{"compound": "alpha-quartz silica", "space_group": "P3221", "system": "B dopant on a Si site next to an interstitial Na atom, charge +1, C1 symmetry, local vibrational mode: the highest of 4", "method": "DFT (r2SCAN)", "remark": "its lab check passed, but had no case like this", "harmonic vibrational frequency shift on substituting ¹⁰B for the defect's ¹¹B [1/cm]": 41.7}
{"compound": "CH3CH(CH3)CH3 adsorbed on N/Ti-terminated TiN(100)", "method": "optB88-vdW//rev-vdW-DF2", "remark": "the same calculation in rev-vdW-DF2 missed its lab check", "adsorption energy E_ads (negative = bound) [eV]": -0.53, "formation energy with CH4(g) and H2(g) as reference states [eV]": 1.38}
{"compound": "monoclinic (P21/c) HfO2 with Ta on 12.5% of the cation sites and compensating vacancies on 3.12% of the cation sites", "system": "stress-free, one quasi-random Hf27Ta4O64 cell", "method": "r2SCAN+rVV10", "average Born effective charge of Ta [e]": 6.01, "average Born effective charge of Hf [e]": 5.18, "average Born effective charge of O [e]": -2.56}
{"compound": "displacement of one H2O from [Pd(H2O)4]²⁺(aq) by CH2N5⁻(aq) to form [Pd(CH3N5)(OH)(H2O)2]⁺(aq)", "system": "ligand, in any protonation state: 5-aminotetrazolate", "method": "ωB97M-V/SMD//B3LYP-D4 with no outer waters", "remark": "this method missed its lab check; the method's mean absolute error on like measurements is 8.1 log units", "log10 of the complex formation constant at 25 °C": 17.9, "Δ_rG⦵(25 °C) [kJ/mol]": -102.2}